{"formula": "Ni4GeSi3", "sg": "R3", "xc": "PET-OMat-S (machine-learned potential)", "V/N [A^3/atom]": 12}